Computed values

ZrB2 [P6/mmm], H migration by the interstitial mechanism by r2SCAN+rVV10 on rescaled r2SCAN geometries (remark: not checked against measurements) => 3D migration energy barrier E$_m$ without zero-point correction 1.15 eV, ZPE-corrected 3D migration barrier (ZPE from r2SCAN) 1.10 eV
H-covered Si0.5Ge0.5(001)-2×1, strained to the lattice of Si (−2.0%), reaction SiCl2(g) + H* → SiHCl2* (insertion in a surface bond) at a surface Si atom, 2.36 nm² cell by HSE06-D3(BJ)//r2SCAN+rVV10 (remark: not checked against measurements; one random arrangement of the alloy) => surface reaction barrier from the adsorbed reactant, E$_{act}$ 0.78 eV, transition-state energy relative to the separated reactants -0.18 eV, reverse barrier 2.00 eV, maximum uphill energy along the reaction pathway, from any state to any later one 0.78 eV
gas-phase bond fission of MoO$_2$FCl yielding MoOFCl + O by B2GP-PLYP-D3(BJ)//ωB97X-D3(BJ) (remark: not checked against measurements) => bond dissociation energy D_0 6.49 eV
gaseous BOF2, name: difluorooxoboron by binary-encounter-Bethe (BEB) theory on Hartree-Fock orbitals with an ωB97M-V threshold (remark: not checked against measurements) => total electron-impact ionization cross section at 200 eV 4.01 Å², total electron-impact ionization cross section at 500 eV 2.70 Å², total electron-impact ionization cross section at 1000 eV 1.73 Å²
Ru(0001), with a quarter layer of O in hcp hollows (2×2), surface Ru atom (bonded to H and 9 Ru; 1.2 Å below the adsorbate-free surface's top heavy atom) beside intact adsorbed GaMe3, coverage 0.99 per nm² by PBEsol ΔSCF on r2SCAN+rVV10 geometries (remark: its lab check passed, but had no case like this; at best metastable, as a reacted form is lower) => Ru 3d5/2 binding energy (referenced to the Fermi level, calibrated to one measured line) 279.64 eV, ΔE$_B$(Ru 3d5/2) relative to the substrate line -0.35 eV
an isolated pair of neutral K and Y atoms, lowest electronic state found by scalar-relativistic r2SCAN => highest occupied molecular orbital (HOMO) energy at r = 1.2 Å -3.33 eV, highest occupied molecular orbital (HOMO) energy at r = 1.3 Å -2.70 eV, highest occupied molecular orbital (HOMO) energy at r = 1.4 Å -2.78 eV, highest occupied molecular orbital (HOMO) energy at r = 1.5 Å -2.66 eV, highest occupied molecular orbital (HOMO) energy at r = 1.6 Å -2.59 eV, highest occupied molecular orbital (HOMO) energy at r = 1.8 Å -2.50 eV
gas-phase dissociative electron attachment e⁻ + SnH3(SMe) → SnH2(SMe)⁻ + H by B2GP-PLYP-D3(BJ)//ωB97X-D3(BJ) (remark: not checked against measurements) => thermodynamic threshold energy at 0 K 0.78 eV
decomposition of surface-bound cyclo[CH(SiCl$_3$)CHCHCHCH] to surface cyclopentadienyl and surface SiCl$_3$ on CoSi(100) terminated by both Co and Si by optB88-vdW//rev-vdW-DF2 (remark: not checked against measurements) => reaction energy E$_{rxn}$, non-interacting separate adsorbates -0.90 eV
amorphous InGaZnO4, O atom (bonded to 2 In and 2 Ga; 3.70 Å from the defect) at an O vacancy holding one H (charge +1; as H on metal; the missing O was bonded to 1 In, 2 Ga and 1 Zn; nearest metals Zn at 2.0 Å, Ga at 2.2 Å, In at 2.3 Å, Zn at 3.3 Å and Ga at 3.4 Å) by HSE06 on r2SCAN geometries (remark: such values missed their lab check; a learned potential made the glass; includes a lasting rearrangement of the glass) => ¹⁷O quadrupolar coupling constant C_Q -1.67 MHz
clean W(110), Si atom (bonded to 2 N and 2 C) of intact adsorbed SiMe2(NMe2)2, adsorbed at an areal density of 0.88/nm² by r2SCAN+rVV10 (remark: at best metastable, as a reacted form is lower) => minimum bond distance r$_{min}$(Si–N) 1.80 Å, longest Si-N bond distance 1.81 Å, minimum bond distance r$_{min}$(Si–C) 1.86 Å, longest Si-C bond distance 1.88 Å, height relative to the topmost heavy atom of the surface before adsorption 3.2 Å
bare Mo(110) vs. amorphous Si$_3$N$_4$, NH$_2$ and NH densities 4.3 and 4.3 nm⁻², initial uptake of MoCl5 after the inhibitor (dimethylamino)trimethylsilane (100 Pa; a layer with a one-molecule gap in each cell wherever it stays), p$_{precursor}$ = 10 Pa by transition-state theory on rev-vdW-DF2//r2SCAN+rVV10 (no better than guessing on published processes) (remark: this method missed its lab check on sticking probabilities; first steps on ideal surfaces, not a film's selectivity; one patch of a glass that a learned potential made; the slab has a lower form; this approach missed its lab check on selectivity; uptake on Mo(110) may be too high; uptake on Si3N4 may be too high) => log10 of the ratio of the uptake rate on Mo(110) to that on Si$_3$N$_4$ at 250 °C 0.0, log10 of the ratio of the uptake rate on Mo(110) to that on Si$_3$N$_4$ at 400 °C 0.5
amorphous In-Ga oxide (In:Ga = 3:1), O atom (bonded to 3 In; 3.10 Å from the defect) at an O vacancy holding two H (charge +2; as one H on metal and a hydroxyl; the missing O was bonded to 2 In and 2 Ga; nearest metals Ga at 2.0 Å, In at 2.2 Å, Ga at 2.2 Å, In at 2.7 Å and Ga at 3.4 Å) by r2SCAN (remark: such values missed their lab check; a learned potential made the glass) => ¹⁷O quadrupolar coupling constant C_Q -3.28 MHz, electric field gradient asymmetry parameter 0.53
decomposition of surface-bound CH$_3$CH(CH$_3$)O to surface-bound CH$_3$C(CH$_3$)O and hydrogen adatom on Ni(111) by rev-vdW-DF2 (remark: not checked against measurements) => reaction energy E$_{rxn}$, non-interacting separate adsorbates 0.26 eV
InCl$_3$ bound to hydroxylated monoclinic HfO$_2$($\bar{1}$11), areal OH densities: terminal 2.3/nm², bridging 2.3/nm², not dissociated, surface concentration 0.76E14 cm-2 by r2SCAN+rVV10 (remark: not checked against measurements; counts from the monomer, though the vapour can be largely dimers) => E$_{ad}$ (negative values indicate attraction to the surface) -2.93 eV
gaseous HfCpH3, name: (cyclopentadienyl)trihydridohafnium by ωB97M-V//ωB97X-D3(BJ) (remark: not checked against measurements) => vertical ionization energy 9.76 eV, adiabatic ionization energy (rearranged cation) 7.98 eV, VEA 0.09 eV, adiabatic electron affinity (AEA) 0.34 eV, anion VDE 0.57 eV
α-quartz SiO2 [P3221], C on O's site next to S on O's site, charge 0, C1 symmetry, atom: the defect's C, with 1 S and 2 Si as neighbours by RPBE at r2SCAN's lattice => highest local vibrational mode (LVM) frequency with only this atom allowed to move 985 cm-1
L12 TiPd3 [Pm-3m], r2SCAN structure by r2SCAN + spin-orbit coupling => ρ₀λ figure of merit in the constant-mean-free-path approximation 31.8 ×10⁻¹⁶ Ω m²
3-layer stack of GaS in AbbA CaaC AccA stacking, bottom-up stacking notation, uppercase anions by rev-vdW-DF2 (remark: not checked against measurements) => calculated energy gap 1.86 eV
Si-terminated fluorite NiSi$_2$(111) homojunction at an interfacial O coverage of 8 atoms nm⁻², bottom to top, close-packed rows parallel, leads twinned by LAK + Landauer transport (remark: the same calculation in r2SCAN missed its lab check on sharp joins of pure metals; an idealized interface) => specific resistance 18.8 fΩ m², electron reflection coefficient R (mean) 91.2 %, Landauer conductance divided by cross-sectional area 0.04856 ×10¹⁵ S/m²
amorphous Si3N4 with 4.3 NH2 and 4.3 NH per nm², reaction [C2H3O2]* + HfI4 → I* + [C2H3O2]HfI3 at a full inhibitor layer of acetic acid (bound by AcOH + NH2* → C2H3O2* + NH3; 4.3 per nm²), 1.16 nm² cell, gas at 10 Pa by transition-state theory on rev-vdW-DF2//r2SCAN+rVV10 (remark: not checked against measurements; its edge-sharing tetrahedra may be unusually reactive; one patch of a glass that a learned potential made; the slab has a lower form; with estimated vibrations) => log₁₀ of the net reaction rate per surface site (s⁻¹) at 150 °C, side reactions ignored -21.1, log₁₀ of the net reaction rate per surface site (s⁻¹) at 250 °C, side reactions ignored -17.5, log₁₀ of the net reaction rate per surface site (s⁻¹) at 350 °C, side reactions ignored -15.1
anatase TiO2 with 2 Dy for Ti and 1 O vacancy in 8 formula units, lowest arrangement found, stress-free by HSE06 on r2SCAN+rVV10 geometries (remark: the same calculation in r2SCAN+rVV10 missed its lab check; the anatase cell is probably only metastable; the anatase cell is partly reconstructed; these methods wrongly put other TiO2 phases below rutile) => energy relative to rutile -98.4 meV per formula unit
AlN (aluminum nitride) [P6$_3$mc], wurtzite phase, (11$\bar{2}$0) biaxial tension, equal in-plane strains, zero stress normal to the plane by RPBE (remark: not checked against measurements) => ideal biaxial tensile strength σ$_{id}$ (first peak in true stress) 35.9 GPa, biaxial ε$_{eng}$ at σ$_{peak}$ 16 %
Si–Br bond-breaking reaction in water between H$_3$PO$_4$ and the Si(SiH$_3$)$_3$–Br cluster model of halogen-etched Si, with 3 extra explicit water molecules and 1 M etchant, via an associative route by r2SCAN-D4/SMD//B3LYP-D4 (remark: this method missed its lab check; the change with temperature is unreliable; rough, as its top isn't a saddle) => log₁₀(k$_{TST}$/s⁻¹) per bond (80 °C, [etchant] = 1 M) 3.8, log₁₀(k$_{TST}$/s⁻¹) per bond (160 °C, [etchant] = 1 M) 3.7
silicon dangling bond back-bonded to three carbon atoms near the interface of SiO$_2$ with the (1$\bar{1}$00) face of 4H-SiC, 0.3 Å into the 4H-SiC from interface 2, total charge 0, reaction: Si• + H2 → Si-H + H by HSE06 + transition-state theory with a kT/h prefactor (remark: one path at one site in one model; this method missed its lab check) => log10 of the zero-point-energy-corrected forward reaction frequency in Hz (s⁻¹) at 125 °C 4.6, log10 of the zero-point-energy-corrected forward reaction frequency in Hz (s⁻¹) at 400 °C 8.2
reaction Al(CH3CH(CH2)CH3)(CH3CH(CH3)O)* → Al(CH3CH(CH3)O)* + CH3CH(CH2)CH3* on Al-terminated γ-TiAl(110) by harmonic transition-state theory on RPBE//rev-vdW-DF2 => log₁₀ of the forward rate constant k$_f$ (s⁻¹) at 200 °C 3.6, log₁₀ of the forward rate constant k$_f$ (s⁻¹) at 300 °C 5.2, log₁₀ of the forward rate constant k$_f$ (s⁻¹) at 400 °C 6.3, log10 of the reverse rate coefficient in s⁻¹ per surface site at 300 °C, for unit coverages of the reacting species 8.9
bare α-Al$_2$O$_3$ (0001) substrate, Cl atom (bonded to Zr, and to Al of the surface; Cl-Zr 2.58 Å, Cl-surface Al 2.29 Å) of intact adsorbed ZrCl4, adsorbed at an areal density of 0.73/nm² by HSE06 ΔSCF on r2SCAN+rVV10 geometries (remark: its lab check passed, but had no case like this) => Cl 2p3/2 binding energy (referenced to the vacuum level of the adsorbate-free surface, calibrated to one measured line) 205.11 eV
Ir_2 on bare wz-ZnO(10$\bar{1}$0), minimum-energy configuration found, non-reacted with the surface by r2SCAN+rVV10 (remark: this method missed its lab check; rests on an intact structure that is metastable against reacting with the surface) => energy gain per atom on clustering of isolated adatoms (positive if clustering is favourable) 1.31 eV, binding energy of one atom to the rest of the adsorbed cluster, relative to an isolated adatom (positive if bound) 2.62 eV, excess energy per atom relative to the bulk metal 3.51 eV, per-atom atomisation energy of the adsorbed cluster into gas-phase atoms, leaving the clean slab 4.07 eV
decomposition of surface-bound CCCCC to CCCC* and a carbon adatom on Si-terminated C54 TiSi$_2$ (111) by optB88-vdW//rev-vdW-DF2 (remark: not checked against measurements; the surface itself rearranges) => reaction energy E$_{rxn}$, non-interacting separate adsorbates 0.34 eV
the reaction (MeCp)* → cyclo[C(CH2)CHCHCHCH]* + H* on Sc/Si-terminated ScSi(010) (axes c < a < b) by rev-vdW-DF2 (remark: this method missed its lab check) => barrier height from the adsorbed reactant to the transition state 0.96 eV
wurtzite beryllium oxide, interstitial hydrogen atom (H$_{i}$), defects of charge +1, no scattering by free electrons or holes, mean over crystal directions by HSE06 (partly with r2SCAN force constants) + T-matrix and Boltzmann transport (remark: the same calculation in r2SCAN missed its lab check on dopants that give free carriers; the defect's scattering is probably a little low; rough, as an atom is too loosely held to be harmonic) => lattice contribution to the thermal conductivity at room temperature with 1 × 10¹⁷ defects per cm³ 382 W m-1 K-1, κ$_{ph}$ (T = 300 K, n$_{def}$ = 1 × 10¹⁸ cm⁻³) 375 W m-1 K-1, lattice thermal conductivity at room temperature for a defect concentration of 1 × 10¹⁹ cm⁻³ 328 W m-1 K-1, 300 K lattice thermal conductivity at a defect density of 1E20 cm-3 178 W m-1 K-1, phonon heat conductivity for 1 × 10²¹ defects per cubic centimeter at room temperature 57.5 W m-1 K-1
gas-phase reaction NbCl5(PH3) → NbCl5 + PH3 by a collision-limit estimate on r2SCAN-D4//PBE0-D3(BJ) (remark: not checked against measurements; at the collision or kT/h limit) => log10 of the upper-bound first-order rate constant (s⁻¹) in the high-pressure limit at 400 °C 13.1
SiC (silicon carbide) [P6$_3$mc], Si primary knock-on atom (PKA), 4H polytype, PKA on one of the inequivalent sites with 4 C nearest neighbors, 192-atom supercell at 0 K, recoil toward a bonded neighbor about 3° off that bond axis, 3° from the closest bond direction, 109° from the c axis, impact parameter 0.1 Å with the C atom 1.9 Å ahead, single trajectory at a PKA energy of 22.6 eV by PBEsol on r2SCAN geometries (remark: not checked against measurements) => highest potential energy of any trajectory frame, referenced to the ideal crystal 16.57 eV